Calculated properties

Formula & Symmetry & System & Method & Remark & Result \\
\hline
InAlAs2(10-10) & P-3m1, #164 & 10.0 Å thick layer & PBEsol & - & density of states within about 0.2 eV of the Fermi level 0.478 states/eV per atom \\
RuCoSi2(100) & P21, #4 & 9.1 Å thick layer & PBEsol & - & density of states within about 0.2 eV of the Fermi level 0.484 states/eV per atom; largest spin moment on one atom 0.000 μB \\
RuIr(10-11) & P-3m1, #164 & 9.1 Å thick layer & PBE & - & density of states within about 0.2 eV of the Fermi level 1.255 states/eV per atom \\
Co2NiSi6(100) & Immm, #71 & 3.8 Å thick layer & PBE & - & density of states within about 0.2 eV of the Fermi level 0.543 states/eV per atom \\
GeSi3C3Sn & P3m1, #156 & - & PBE+D3 & - & density of states within about 0.2 eV of the Fermi level 0.147 states/eV per atom \\
MoRu & P-6m2, #187 & - & LDA & - & density of states within about 0.2 eV of the Fermi level 0.893 states/eV per atom; mean Fermi velocity 5.136 10⁵ m/s \\
nickel monosilicide (NiSi) & Pmmn, #59 & (001) face, 9.4 Å thick layer & PBE & - & density of states within about 0.2 eV of the Fermi level 0.439 states/eV per atom \\
vanadium dioxide (VO2) & - & film, in (100) orientation,, approx. thickness 9 Å, Se instead of the outermost O & PBEsol & - & density of states within about 0.2 eV of the Fermi level 0.455 states/eV per atom; spin polarisation near the Fermi level 75.66 %; largest spin moment on one atom 1.420 μB \\
RuCuAl4 & I422, #97 & - & r²SCAN & - & density of states within about 0.2 eV of the Fermi level 0.461 states/eV per atom \\
Sr2CuO3 & Immm & (001) surface, 6.3 Å film & PBE & doubtful & density of states within about 0.2 eV of the Fermi level 0.116 states/eV per atom \\
TaW2 & Fmmm & (001) surface, 6.7 Å film & r²SCAN & - & density of states within about 0.2 eV of the Fermi level 0.805 states/eV per atom \\
C54 titanium disilicide(001) & Fddd, #70 & 10.6 Å thick layer & PBEsol & - & density of states within about 0.2 eV of the Fermi level 0.585 states/eV per atom \\
chromium antimonide (CrSb) & - & film, in (10-10) orientation,, approx. thickness 10 Å, As instead of the outermost Sb & PBE & - & density of states within about 0.2 eV of the Fermi level 0.544 states/eV per atom; spin polarisation near the Fermi level 52.37 %; largest spin moment on one atom 3.128 μB \\
RuNiCu3 & I4mm, #107 & - & PBEsol & - & density of states within about 0.2 eV of the Fermi level 1.000 states/eV per atom \\
TiNb2MoN4(11-20) & P-6m2, #187 & 7.3 Å thick layer & PBEsol & - & density of states within about 0.2 eV of the Fermi level 0.675 states/eV per atom \\
Pd2GeSi & Pmn21 & - & LDA & - & density of states within about 0.2 eV of the Fermi level 0.269 states/eV per atom \\
CoAl & P-6m2 & (11-20) surface, 5.4 Å film & PBEsol & - & density of states within about 0.2 eV of the Fermi level 0.931 states/eV per atom; largest spin moment on one atom 0.981 μB \\
Hf3TaSe8 & C2/m & sheet, 2 layers & LDA & - & density of states within about 0.2 eV of the Fermi level 0.295 states/eV per atom \\
bcc molybdenum(110) & - & 11.2 Å thick layer & PBE & - & density of states within about 0.2 eV of the Fermi level 0.833 states/eV per atom \\
Mn2Fe2Co(010) & Cm, #8 & 4.8 Å thick layer & PBEsol & doubtful & density of states within about 0.2 eV of the Fermi level 1.305 states/eV per atom; spin polarisation near the Fermi level -4.95 %; largest spin moment on one atom 2.974 μB \\
TaNb2CN2(010) & Immm, #71 & 6.6 Å thick layer & LDA & - & density of states within about 0.2 eV of the Fermi level 0.609 states/eV per atom \\
Al2Cu & - & film, in (110) orientation,, approx. thickness 12 Å, Sn instead of the outermost Al & revPBE & - & density of states within about 0.2 eV of the Fermi level 0.317 states/eV per atom \\
HfTaSSe3 & Cm, #8 & nanosheet, 1L nanosheet & r²SCAN+D3(BJ) & - & density of states within about 0.2 eV of the Fermi level 0.326 states/eV per atom \\
fcc aluminum(001) & - & 6.0 Å thick layer & MS2 & doubtful & density of states within about 0.2 eV of the Fermi level 0.362 states/eV per atom \\